YRuSi in P4/nmm, tetragonal / r2SCAN, from the Fermi surface / mean plasma frequency 3.45 eV
Ta4IrC3 in P63/mmc / DFT-r2SCAN / net moment 0.00 μB/atom